Simulation summary

[r2SCAN on r2SCAN+rVV10 geometries] NiSi(010) (clean surface, Pnma indexing, b = shortest axis), surface Ni atom (bonded to 4 Si, and to Cl of the adsorbate; 0.2 Å above the adsorbate-free surface's top heavy atom) beside reacted SiHCl3 (split into Cl2HSi (on Ni and Si) and Cl (on Si)), surface concentration Γ = 0.89 nm⁻² (remark: the thin slab distorts; the surface is metastable, as it has a lower form; other products may be lower): ground-state q_Bader(Ni) = -0.38 e, final-state Bader charge of Ni, including the core-hole charge = 0.00 e
[r2SCAN on r2SCAN+rVV10 geometries] bare (110) face of NiAl, surface Ni atom (bonded to 6 Al and 4 Ni, and to Cl of the adsorbate; 0.2 Å below the adsorbate-free surface's top heavy atom; one of 2 alike) beside reacted Cl2 (split into 2 × Cl (on Al and Ni)), surface concentration Γ = 1.08 nm⁻² (remark: other products may be lower): ground-state q_Bader(Ni) = -1.39 e, final-state Bader charge of Ni, including the core-hole charge = -0.64 e